Simulation summary

NbMoS4 in P-6m2, -0.75% uniaxial strain along [11-20] | PBE+D3(BJ) | mean lateral strain ε_lat: 0.144 %
GeOs in P2₁3, no. 198 | DFT-LDA (remark: without LO-TO splitting) | top zone-centre optical mode: 315 cm^-1
PbZnSeTe in Fmmm | r2SCAN meta-GGA (remark: doubtful: it includes the strain energy of another functional's geometry) | ΔEf: -0.12 eV atom⁻¹
GaAlO3 in Cm, +0.75% biaxial strain in the (001) plane | DFT (PBEsol) | strain energy per atom: 1.082 meV per atom | mean biaxial stress (tension positive): 2.643 GPa
PdNi3GeSi3 in Pm, -1% biaxial strain in the (100) plane | WC | theoretical band gap: 0.00 eV
AsGa₂In₂P₃ in R3m, no. 160, +3% biaxial strain in (0001), no Poisson relaxation | GFN1-xTB (tight binding) | strain energy per atom: 19.30 meV per atom | mean biaxial stress (tension positive): 3.960 GPa
Ru₇Ti₃W₃ in R3m, no. 160, +2.4% biaxial strain parallel to (0001) | DFT (PBEsol) | εzz (z normal to the (0001) plane): -2.158 %
NbW3S3Se5 in Pm, +1.2% biaxial strain in the (001) plane | PBE+D3(BJ) | unit-cell parameter a: 5.729 Å | cell parameter along the b axis: 3.310 Å | c-axis lattice parameter: 12.42 Å | ρ_calc: 8.008 g cm⁻³ | average nearest-neighbor distance ⟨dNN⟩: 2.471 Å | shortest bond length from Nb to its first coordination sphere: 2.442 Å